DFT results

| formula | symmetry | theory | principal EFG component Vzz at the Mg site [×10²¹ V/m²] | principal EFG component Vzz at the Cu site [×10²¹ V/m²] | asymmetry parameter of the electric field gradient at Cu | abs(CQ) for Cu [MHz] | highest NQR transition frequency for Cu [MHz] | principal EFG component Vzz at the Zn site [×10²¹ V/m²] |
|---|---|---|---|---|---|---|---|---|
| Mg2Cu3Zn | R-3m | r2SCAN meta-GGA | -0.02 | -5.00 | 0.34 | 26.6 | 13.6 | -6.16 |